DFT results

| Crystal | Symmetry | Functional | Excess enthalpy over a mechanical mixture of Cmc21 Y3GaS6 and Cmc21 Y3GaSe6 [meV per atom] |
|---|---|---|---|
| ordered Y3GaSe0.5S5.5 | Cm | PBEsol | -1.006 |